{"compound": "amorphous InGaZnO4 (cooled at 270 K/ps)", "system": "Ga atom (bonded to 4 O; 3.16 Å from the defect) at an O vacancy holding two H (charge +2; as one H on metal and a hydroxyl; the missing O was bonded to 2 In, 1 Ga and 1 Zn; nearest metals Ga at 1.7 Å, Zn at 2.2 Å, In at 2.3 Å, In at 2.3 Å and In at 3.7 Å)", "method": "r²SCAN", "remark": "such values missed their lab check; a learned potential made the glass", "⁷¹Ga quadrupolar coupling constant C_Q [MHz]": -7.4, "ηQ": 0.50}